First-principles data

Compound	Space group	Theory	ΔHf [eV per atom]
ZnCd4S2Se3	Imm2	r²SCAN	-0.8
SrNi2Si2N	No. 139	HSE	-0.8